* K3Cu3As2 (potassium copper arsenide) (space group #166): r²SCAN+rVV10 with independent particles and HSE06's gap, at long wavelengths long-wave birefringence by independent particles 0.189, long-wave refractive index by independent particles 2.66
* CaZnN (calcium zinc nitride) (space group #129): r2SCAN energy of formation -0.59 eV per atom
* Cu2AgAu7AlO2 (space group #160): r²SCAN+rVV10 volume 14.6 Å³ per atom
* Li2GaAlTe4 (space group I-4): HSE06 calculated band gap 2.51 eV